First-principles data

Mo7VPd4N6 [P-6m2], (0001)-oriented surface | DFT-r2SCAN | adsorption energy E_ads of H at the r2SCAN level -0.37 eV | adsorption energy E_ads of S at the r2SCAN level -1.43 eV | hydrogen adsorption energy minus sulfur adsorption energy with the r2SCAN meta-GGA functional 1.06 eV
Ni4KAs2 [R-3m], (0001)-oriented surface, slab: large | DFT-r2SCAN | adsorption energy E_ads of H at the r2SCAN level -0.08 eV | r2SCAN E_ad(CO) -0.50 eV | r²SCAN adsorption energy difference ΔE_H − ΔE_CO 0.42 eV
NbO-type rhenium mononitride, (100)-oriented surface, slab: large | DFT-r2SCAN | adsorption energy E_ads of H at the r2SCAN level -0.73 eV | adsorption energy E_ads of S at the r2SCAN level -2.34 eV | hydrogen adsorption energy minus sulfur adsorption energy with the r2SCAN meta-GGA functional 1.60 eV
Ga2Ni4Ge5 [R-3m], (0001)-oriented surface, slab: large | DFT-r2SCAN | adsorption energy E_ads of H at the r2SCAN level 0.19 eV | r2SCAN E_ad(CO) -0.62 eV | r²SCAN adsorption energy difference ΔE_H − ΔE_CO 0.81 eV
Pd4CsAs2 [R-3m], (0001)-oriented surface, slab: large | DFT-r2SCAN | adsorption energy E_ads of H at the r2SCAN level 0.10 eV
Hg3AgPd4 [P4/mmm], (100)-oriented surface, slab: large | DFT-r2SCAN | adsorption energy E_ads of H at the r2SCAN level -0.13 eV | adsorption energy E_ads of S at the r2SCAN level -0.98 eV | hydrogen adsorption energy minus sulfur adsorption energy with the r2SCAN meta-GGA functional 0.85 eV
dinickel boride [I4/mcm], (211)-oriented surface, slab: large | DFT-r2SCAN | adsorption energy E_ads of H at the r2SCAN level -0.68 eV | r2SCAN E_ad(CH3) 0.24 eV | r²SCAN adsorption energy difference ΔE_H − ΔE_CH3 -0.92 eV
Bi2PbNi [Pnma], (101)-oriented surface, slab: large | DFT-r2SCAN | adsorption energy E_ads of H at the r2SCAN level 0.65 eV
iron monoboride [Cmcm], (111)-oriented surface, slab: large | DFT-r2SCAN | adsorption energy E_ads of H at the r2SCAN level -0.43 eV
Ni3ZnN [Pm-3m], (100) surface | DFT-r2SCAN | adsorption energy E_ads of H at the r2SCAN level -0.51 eV
NiLa [Cmcm], (010)-oriented surface | DFT-r2SCAN | adsorption energy E_ads of H at the r2SCAN level -0.73 eV
Ga2Ni2Ge [P-3m1], (0001)-oriented surface, slab: large | DFT-r2SCAN | adsorption energy E_ads of H at the r2SCAN level -0.30 eV